Simulation summary

At the optB86b-vdW level, Rh4GeTe7 (R3) shows a net spin moment of 0.00 μ_B/atom.